Simulation summary

| Formula | Symmetry | System | Method | avg. surface energy γs [J m-2] | Mean surface stress (fxx + fyy)/2 (tension positive) [N/m] |
|---|---|---|---|---|---|
| Ba15Ca4Sr | P4/mmm | (001) facet, terminated by BaCa over 2 Ba and, on the other side, terminated by 2 Ba over BaCa, 2 Ba and BaSr | DFT-r2SCAN | 0.33 | 0.5 |